First-principles data

According to ωB97X-D3(BJ), the gas-phase reaction Mo(N(CH3)2)4 + C6H5OH → Mo(OC6H5)(N(CH3)2)3 + HN(CH3)2 (second reactant: a molecular model of a phenolic hydroxyl; surface modeled: an oxidised carbon mask, or a resist) has a d(Mo-N) for the reacting bond of reactant 1 of 1.93 Å, a first-reactant Mayer bond order for the Mo–N bond that undergoes reaction of 0.96, a Mo partial charge in the first reactant (Hirshfeld scheme) of 0.64 e, a second reactant's reacting H–O bond length of 0.96 Å and a Mayer bond order (MBO) of the reactive H–O bond in the second reactant of 0.96.

At the ωB97X-V level, the post-reaction adduct of the vapor-phase silylation Mo(N(CH<sub>3</sub>)<sub>2</sub>)4 + Si<sub>2</sub>H<sub>6</sub> → Mo(N(CH<sub>3</sub>)<sub>2</sub>)3(SiH<sub>3</sub>) + SiH<sub>3</sub>N(CH<sub>3</sub>)<sub>2</sub> (singlet state) shows a molybdenum–nitrogen distance for the bond that the reaction cleaves of 2.31 Å, a molybdenum-nitrogen bond order from Mayer analysis for the bond that the reaction breaks of 0.35, a length of the Si-Si bond cleaved in the reaction of 5.03 Å, a MBO(Si–Si), bond broken by the reaction of 0.00, a Mo–Si distance (bond formed in the reaction) of 2.53 Å and a MBO of the Mo–Si bond that forms in the reaction of 0.98.